Calculations on CsRb3Cd4O2Se4 (space group P1) with r²SCAN yield a heat of formation of -1.18 eV atom⁻¹.
With PBEsol, we obtain for the (11-20) surface plane of PbCdSTe (space group R3m) (film thickness 4.2 Å) a CBM depth below vacuum of 3.52 eV.
With PBEsol, we obtain for the (010) surface plane of Ag2SiTe3 (space group Cmc2_1) (film thickness 3.8 Å) a CBM depth below vacuum of 3.90 eV.
With BEEF-vdW, we obtain for Al substituting for Zn in CdZnO2 (space group P-4m2) (1 in 8) a substitution energy of -3.68 eV.